surface reaction CH3CH(CH3)CH3_ads → CH3C(CH3)CH3_ads + H_ads on single-crystal Ru(10-11) by rev-vdW-DF2 => stretched C-H bond length in the TS geometry (bond breaking) 1.53 Å, magnitude of the imaginary frequency at the transition state in the rigid-slab approximation 857 cm-1, q_ads(TS), net Bader charge -0.11 e, ZPE difference between transition state and initial state -0.13 eV
surface reaction CH3CH(ads) + O(ads) → CH3C(ads) + OH(ads) on Mo(111) by rev-vdW-DF2 => stretched C-H bond length in the TS geometry (bond breaking) 1.39 Å, H···O distance in the TS geometry (bond making) 1.30 Å, magnitude of the imaginary frequency at the transition state in the rigid-slab approximation 1398 cm-1, q_ads(TS), net Bader charge -1.74 e, ZPE difference between transition state and initial state -0.12 eV
elementary step cyclo[C(CHCH3)CHCHCHCH]* → cyclo[C(CHCH2)CHCHCHCH]* + H* on the Ir(111) surface by rev-vdW-DF2 => stretched C-H bond length in the TS geometry (bond breaking) 1.48 Å, magnitude of the imaginary frequency at the transition state in the rigid-slab approximation 751 cm-1, q_ads(TS), net Bader charge -0.14 e, ZPE difference between transition state and initial state -0.14 eV
the reaction CH2CHCHCHO* + O* → CH2CHCHCO* + OH* on Rh(211) by rev-vdW-DF2 => stretched C-H bond length in the TS geometry (bond breaking) 1.54 Å, H···O distance in the TS geometry (bond making) 1.12 Å, magnitude of the imaginary frequency at the transition state in the rigid-slab approximation 844 cm-1, q_ads(TS), net Bader charge -0.97 e, ZPE difference between transition state and initial state -0.17 eV